When the step from cyclo[CCCH(O)CHCH]* and O* (initial state) to cyclo[CCCCH(O)CH]* and OH* (final state) on the Ru(101̄5) facet is calculated with harmonic transition-state theory on optB88-vdW//rev-vdW-DF2 (remark: the same calculation in rev-vdW-DF2 missed its lab check on barriers), the log10 of the site-normalized forward rate constant in s⁻¹ at unit coverages, 200 °C is -4.4, the log10 of the site-normalized forward rate constant in s⁻¹ at unit coverages, 300 °C is -1.2, the log10 of the site-normalized forward rate constant in s⁻¹ at unit coverages, 400 °C is 1.0 and the log10 k_b (s⁻¹ per site, unit coverages) at 300 °C is 2.5. When the reaction Mo((CH3)3CN)2(N(CH3)2)* → Mo((CH3)3CN)(N(CH3)2)* + (CH3)3CN* on Mo(321) is calculated with harmonic transition-state theory on optB88-vdW//rev-vdW-DF2 (remark: the same calculation in rev-vdW-DF2 missed its lab check on barriers), the log10 k_f(200 °C) in s⁻¹ is 7.1, the log10 k_f(300 °C) in s⁻¹ is 8.0 and the log10 k_f(400 °C) in s⁻¹ is 8.7.